DFT results

* GaPd₃ in #221: LDA formation energy from the elements -0.47 eV atom⁻¹
* NbKB₂O₆ in #31: r²SCAN low-frequency dielectric constant 10.5
* RbAl3Te5 in Cm: r²SCAN formation energy from the elements -0.72 eV atom⁻¹
* W3NiB3 in Cmcm: r2SCAN+rVV10 net magnetic moment μ 0.00 μ_B/atom
* Be₂Ni₂ThC in #139: r²SCAN net magnetic moment μ 0.00 μ_B/atom
* In₂CsC₄ in #51: r2SCAN+rVV10 cell volume per atom 22.4 Å³ per atom
* AgP₆I in #2: r²SCAN hole effective mass in the heaviest direction 8.94 m_e, splitting between the top two valence bands at the VBM 0.38 eV, closest approach in energy of the next band to the lowest conduction band in the vicinity of the CBM 0.22 eV, smallest separation ΔE_min to the next band for near-edge hole states 0.06 eV, splitting between the spin-up and spin-down conduction band minima 0.00 eV, depth of the highest opposite-spin valence state below the valence band maximum 0.00 eV
* MnNiLi₂O₄ in #10: r2SCAN+U formation energy from the elements -1.92 eV atom⁻¹
* titanium diphosphide in #12: r²SCAN net magnetic moment μ 0.00 μ_B/atom
* orthorhombic perovskite scandium aluminate: GW (G0W0@r2SCAN) calculated band gap Eg 7.68 eV
* La2NI3 in C2/c: r²SCAN crystal density 5.62 g/cc, decomposition energy ΔEd (compound minus competing phases) 47 meV per atom, atomization energy per atom 4.55 eV atom⁻¹
* Nb₃YS₆ in #155: HSE calculated minimum direct band gap 1.45 eV